Calculated properties

compound & system & functional & bond length from Mo to the ligand's alcohol O [Å] & shortest bond length from Mo to the ligand's carboxyl O [Å] & longest bond length from Mo to the ligand's carboxyl O [Å] & bond length from Mo to oxo [Å] & bond length from Mo to hydroxide [Å] \\
\hline
aqueous species MoO$_2$(C$_6$H$_5$O$_7$)(OH)²⁻ & distorted octahedral, singlet, ligand bound by 1 alcohol O and 2 carboxyl O, protonated at carboxyl O; ligand, in any protonation state: citrate & B3LYP-D4/C-PCM with no outer waters & 1.946 & 2.256 & 2.311 & 1.719 & 1.933 \\